Simulation summary

Crystal; Space group; Method; Remark; DOS near E_F (about ±0.4 eV) [states/eV per atom]
La4SiP2Se; P-1; optPBE-vdW; -; 0.362
Co3Ir3MoTa; Amm2, No. 38; r²SCAN; doubtful: the cells may be in different spin or electronic states, so their differences needn't come from the stated change; 0.704